DFT results

SiO₂/Si(110) system with nitrogen incorporation, Si atom (bonded to 1 N at 1.77 Å and 3 Si at 2.34 to 2.45 Å; 0.7 Å into the Si from the interface) in a stack by PBEsol ΔSCF on HSE06 geometries (remark: atoms' shifts narrowly missed their lab check; one small model of the interface; the frozen core made Si's shifts 12% too large in test molecules) -> E_B − ⟨E_B⟩ for Si 2p (average taken inside the Si layer) 0.76 eV, ΔE_B(Si 2p, initial state) relative to the Si interior mean 0.52 eV, final-state screening component of the Si 2p XPS shift from the mean line in the bulk-like region of the Si 0.24 eV